Computed values

- Ca2ZrTiO6 [C2/m]: r²SCAN mean distance from the Ca site to its 5 nearest neighbours 2.407 Å